crystal	system	method	remark	result
reaction Ti(N(CH3)2)2Cl2* → Ti(CH3NCH2)(N(CH3)2)Cl2* + H* on Al-terminated Al3Ti(110) precovered with 2.9 N(CH3)2 per nm²	surface cell area 1.4 nm²	rev-vdW-DF2	this method missed its lab check on clean surfaces' barriers; the program warned about an electronic state; the layer rearranges into a higher form than its reference, and a lower one may exist	energy of the transition state relative to the gas-phase reactant 0.72 eV; energy of the transition state less that on the clean surface, both relative to the gas 1.29 eV
fragmentation of adsorbed SiH3CH3 into adsorbed SiH2CH3 and one hydrogen adatom on the Si-terminated (111) face of C54 TiSi2 precovered with titanium at an areal density of 17.6 atoms/nm²	surface cell area 1.36 nm²	r2SCAN+rVV10//rev-vdW-DF2	the same calculation in rev-vdW-DF2 missed its lab check on clean surfaces' barriers; the program warned about an electronic state	energy of the transition state relative to the gas-phase reactant -2.32 eV
surface reaction (CH3)3CNH2* → CH3C(CH2)(CH3)NH2* + H* over Ru(0001) at a chd coverage of 1.9 per nm²	1.59 nm² cell, chd: 1,3-cyclohexadiene	r2SCAN+rVV10//rev-vdW-DF2	the same calculation in rev-vdW-DF2 missed its lab check on clean surfaces' barriers; any barrier to entering the layer is left out	energy of the transition state relative to the gas-phase reactant -0.56 eV
Cu(hfac)(cod)* → Cu(cyclo[CCH2CH2CHCHCH2CH2CH])(hfac)* + H* step on the aluminum-terminated θ-CuAl2(001) surface precovered with 3.8 CH3 per nm²	1.83 nm² cell, cod: 1,5-cyclooctadiene, hfac: hexafluoroacetylacetonate	r2SCAN+rVV10//rev-vdW-DF2	the same calculation in rev-vdW-DF2 missed its lab check on clean surfaces' barriers; the surface itself rearranges; the search may have missed a lower arrangement of the layer; the barrier may be too low, as DFT didn't follow the whole path	energy of the transition state relative to the gas-phase reactant -2.39 eV
SiH3Cl(ads) → SiH2Cl(ads) + H(ads) on Si-terminated tetragonal MoSi2(112), CO-precovered at 9.7 nm⁻²	surface cell area 1.24 nm²	rev-vdW-DF2	this method missed its lab check on clean surfaces' barriers; the layer has a lower arrangement that the search missed; the surface itself rearranges; counts from the reactant's rearranged layer; the top may be too high, as its layer is in a higher form than the reactant's; may include a further rebuilding of the surface; the top lies below the separated reactants or products	energy of the transition state relative to the gas-phase reactant 0.87 eV; energy of the transition state less that on the clean surface, both relative to the gas 0.88 eV
surface reaction SiH3Cl_ad → SiH2Cl_ad + H_ad on Si-terminated TaSi2(10-12) in the presence of 7.9 coadsorbed Br per nm²	surface cell area 1.53 nm²	RPBE//rev-vdW-DF2	the layer has a lower arrangement that the search missed; the surface itself rearranges; may include a further rebuilding of the surface	energy of the transition state relative to the gas-phase reactant 1.96 eV
reaction Mo(CH2CHCH2)Cp(CO)2* → Mo(CH2CCH2)Cp(CO)2* + H* on Mo(321) precovered with 1.8 (Cp) per nm²	surface cell area 1.67 nm²	r2SCAN+rVV10//rev-vdW-DF2	the same calculation in rev-vdW-DF2 missed its lab check on clean surfaces' barriers	energy of the transition state relative to the gas-phase reactant -4.62 eV
the reaction CoCp(CO)2* → Co(cyclo[CCHCHCHCH])(CO)2* + H* on Si-terminated CoSi2(111) precovered with 2.0 (Cp) per nm²	1.49 nm² cell	RPBE//rev-vdW-DF2	the layer rearranges into a higher form than its reference, and a lower one may exist; the search may have missed a lower arrangement of the layer	energy of the transition state relative to the gas-phase reactant 1.56 eV; energy of the transition state less that on the clean surface, both relative to the gas 0.49 eV